* Pt3Tl2Sb (P-6m2): r²SCAN+rVV10 density 14.44 g/cm³, cohesive energy 4.43 eV/atom, states at Fermi level 0.51 per eV per atom
* Fr2IBr5 (Cm): r²SCAN+rVV10 density 4.87 g/cm³
* LaPtAl (P2₁/c, No. 14): r²SCAN density 8.92 g/cm³, cohesive energy 5.44 eV/atom, states at Fermi level 0.628 per eV per atom
* BaMg(BF₄)F₃ (R3̄, No. 148): r²SCAN density 3.70 g/cm³, energy above competing phases 7 meV/atom, cohesive energy 5.31 eV/atom
* Y₂Ni₃Si₅ (Ibam, No. 72): r²SCAN density 5.52 g/cm³, energy above competing phases -13 meV/atom, cohesive energy 5.36 eV/atom, states at Fermi level 0.25 per eV per atom
* NaLi2Sc3F12 (P3): r²SCAN density 3.74 g/cm³, cohesive energy 5.33 eV/atom
* ScPtGa (Pnma, No. 62): r²SCAN density 9.94 g/cm³, energy above competing phases -82 meV/atom, cohesive energy 5.33 eV/atom, states at Fermi level 0.43 per eV per atom
* V₃SBr₇ (P3m1, No. 156): r²SCAN+U+rVV10 density 4.41 g/cm³, energy above competing phases 31 meV/atom
* Sc5Mn3Fe2Ni20 (C2): r²SCAN density 7.37 g/cm³, energy above competing phases 26 meV/atom, cohesive energy 4.73 eV/atom, states at Fermi level 0.89 per eV per atom
* LiGd₆ZnAl₂ (Cmm2, No. 35): PBE density 6.65 g/cm³, energy above competing phases 44 meV/atom, cohesive energy 3.37 eV/atom, states at Fermi level 1.25 per eV per atom
* HfOsP (Pnma, No. 62): r²SCAN density 14.69 g/cm³, energy above competing phases -8 meV/atom, cohesive energy 6.92 eV/atom, states at Fermi level 0.47 per eV per atom
* Rb₃K₅Be₈O₁₂ (P1, No. 1): r²SCAN+rVV10 density 2.98 g/cm³, energy above competing phases 13 meV/atom, cohesive energy 4.91 eV/atom
* ScH₂(BH₄) (Pban, No. 50): PBE density 1.76 g/cm³, energy above competing phases 5 meV/atom, cohesive energy 3.28 eV/atom, states at Fermi level 0.04 per eV per atom
* Hf₅Rh₂Au₄Sn₆ (Cm, No. 8): r²SCAN density 11.11 g/cm³, cohesive energy 5.04 eV/atom, states at Fermi level 0.602 per eV per atom
* AgZr₂Se₄ (P3̄m1, No. 164): r²SCAN+D4 density 5.59 g/cm³, states at Fermi level 0.42 per eV per atom
* Mn5O9 (P2/m): r²SCAN+U density 4.89 g/cm³, energy above competing phases 55 meV/atom
* Na₂TlInS₄ (I4̄, No. 82): r²SCAN density 3.77 g/cm³, energy above competing phases 20 meV/atom, cohesive energy 3.19 eV/atom
* SnICl (Pmn2₁, No. 31): r²SCAN+rVV10 density 4.91 g/cm³, energy above competing phases 31 meV/atom, cohesive energy 2.94 eV/atom
* MgSbO₃(OH) (Pm, No. 6): r²SCAN density 5.11 g/cm³, energy above competing phases 32 meV/atom, cohesive energy 4.46 eV/atom
* V2O3F (Pca21): r²SCAN+U+rVV10 density 4.33 g/cm³, energy above competing phases 64 meV/atom; vs experimental value: V2O3F (rutile, P42/mnm): density = 4.57 g/cm³ (X-ray density, X-ray cell)
* CsLi2Bi (R-3m): r²SCAN density 4.29 g/cm³, energy above competing phases -20 meV/atom, cohesive energy 2.15 eV/atom
* Li₄Ni₃Fe₄O₁₁ (I4mm, No. 107): r²SCAN+U density 5.16 g/cm³, energy above competing phases 82 meV/atom, states at Fermi level 0.10 per eV per atom
* Li₃Mn₂(PO₄)₃ (P1̄, No. 2): r²SCAN+U density 3.05 g/cm³, energy above competing phases 27 meV/atom
* KN₂(NH₂) (Cmme, No. 67): r²SCAN density 1.29 g/cm³, energy above competing phases 31 meV/atom, cohesive energy 3.57 eV/atom
* CrOsCu (P3̄m1, No. 164): PBE density 13.07 g/cm³, energy above competing phases 133 meV/atom, cohesive energy 5.22 eV/atom, states at Fermi level 0.86 per eV per atom
* KNaV₂O₆ (C2/c, No. 15): PBE density 2.73 g/cm³, energy above competing phases -13 meV/atom, cohesive energy 5.51 eV/atom
* CrTiO₃ (R3c, No. 161): PBE density 4.87 g/cm³, cohesive energy 6.18 eV/atom, states at Fermi level 0.19 per eV per atom
* Hg2As3Cl (C2/c): r²SCAN+rVV10 density 7.41 g/cm³, energy above competing phases -26 meV/atom, cohesive energy 2.28 eV/atom
* Mg₅BeSb₂N₂ (P4/mmm, No. 123): r²SCAN density 4.27 g/cm³, energy above competing phases 171 meV/atom, cohesive energy 3.34 eV/atom
* monoclinic iron(III) niobate (P2/c, No. 13): r²SCAN+rVV10 density 5.41 g/cm³, energy above competing phases 49 meV/atom, cohesive energy 6.24 eV/atom
* LaAgSI₂ (R3̄m, No. 166): r²SCAN+rVV10 density 5.16 g/cm³, energy above competing phases 10 meV/atom, cohesive energy 4.10 eV/atom
* BaNiF5 (P42/mmc): r²SCAN+U density 3.90 g/cm³, energy above competing phases 73 meV/atom